With r2SCAN+rVV10, we obtain for the reaction B-N + H2 → B-H + H-N of one molecule with one B-N bond in a-BN (sp²) (TS, one representative scissile bond (originally 1.46 Å), attacked B centre bound to 3 N, leaving-group N bound to 3 B at 119° and 129° to the scissile bond) (remark: the glass is a bond-switching model; the attacked bond doesn't fully break) a net Bader charge of the boron atom under attack of 2.24 e, a net atomic charge of the leaving N from Bader analysis of -2.15 e, a Bader effective charge of the attacking H atom from the molecule of -0.46 e and a net atomic charge of the transferred H from Bader analysis of 0.38 e.
Calculations on interstitial N in monoclinic HfO2 (P21/c) (charge +2, C1 symmetry, local vibrational mode: the highest of 2) with DFT (r2SCAN) (remark: its lab check passed, but had no case like this) yield a change in harmonic vibrational frequency on ¹⁵N labelling of the ¹⁴N atom of the defect of -23.0 cm⁻¹.